Simulation summary

Formula; Space group; Case; Functional; Remark; Result; experiment
Zr3O4S2; I4/mmm; -; HSE06; -; cell volume per atom 12.7 Å^3/atom; -
PdSe; P4_2/mbc; -; r2SCAN; -; "mass per unit volume 7.66 g/cm^3; energy relative to competing phases -22 meV per atom; cohesive energy of the solid 3.70 eV per atom"; PdSe (P42/m): density = 7.8 g/cm³
Na2ZnSe2; Ibam; ion: Zn, by: vacancy, directions: 1; HSE06 (on a learned potential's structures, which DFT didn't relax again where its forces were small, with any size correction from that potential's own relaxations, and in HSE06's lattice); -; activation energy for zinc migration by the vacancy mechanism along the most favourable path, calculated with HSE06 0.93 eV; -
AsO2; C2/c; -; r2SCAN+rVV10; -; "mass per unit volume 5.74 g/cm^3; energy relative to competing phases 61 meV per atom; cohesive energy of the solid 4.14 eV per atom"; -
Mg4SnGe11Se24; P312; -; r2SCAN+rVV10; -; cell volume per atom 24.1 Å^3/atom; -
Pd7Te3(11-2) slab; C2/m; -; BEEF-vdW, on RPBE's structures; -; "adsorption energy ΔE_H calculated with the BEEF-vdW functional -0.04 eV; adsorption energy ΔE_O calculated with the BEEF-vdW functional 1.76 eV; BEEF-vdW adsorption energy difference (H minus O) -1.79 eV"; -
AlRhO3(01-15) slab; R-3; -; r2SCAN; -; surface energy 2.07 J/m2; -
TlHo2(AsO4)3; C2/c; -; HSE06; 4f levels left out; calculated E_g 3.48 eV; -
Pb8Fe2O11; P4/nnc; -; r2SCAN; -; E_f -1.30 eV per atom; -
LiTaN2; R-3m; (10-14) surface; r2SCAN; -; surface energy 1.05 J/m2; -
Lu3Au3Sb4; R3m; H_i; r2SCAN; -; "interstitial hydrogen binding energy -0.54 eV; V(host + one H atom) − V(host) -6.8 Å³; net cell magnetic moment change ΔM for one added H atom 0.00 Bohr magnetons"; -
Ti5Si3C(11-20) slab; P6_3/mcm; -; r2SCAN; -; surface energy 2.28 J/m2; -